HSE06 run on wurtzite GaN (space group P63mc), As on N's site next to Sc on Ga's site, charge +2, spin 1, about Cs symmetry, nucleus: Ga with 3 N at 1.89 to 1.91 Å and 1 As at 2.39 Å, 2.39 Å from the atom with the most spin finished: ⁶⁹Ga quadrupole coupling constant = 49.5 MHz, quadrupole asymmetry parameter = 0.18, integrated spin magnetization in the atom's Voronoi volume = 0.059 electrons, s-orbital spin population in the atom's PAW sphere = -0.007 electrons, spin-up minus spin-down p occupation in the atom's PAW sphere = 0.027 electrons, d-projected spin magnetization within the atom's PAW sphere = 0.020 electrons
HSE06 run on beta-Ga2O3 (space group C2/m, monoclinic), Re substitutional on Ga, charge +1, spin 3/2, on the Ga site with 6 O at a mean 2.00 Å, about Cs symmetry, nucleus: Ga with 6 O at 1.91 to 2.14 Å, 3.15 Å from the atom with the most spin, mean of 2 alike finished: ⁶⁹Ga quadrupole coupling constant = 11.9 MHz, quadrupole asymmetry parameter = 0.54, integrated spin magnetization in the atom's Voronoi volume = 0.007 electrons, s-orbital spin population in the atom's PAW sphere = 0.005 electrons, spin-up minus spin-down p occupation in the atom's PAW sphere = 0.003 electrons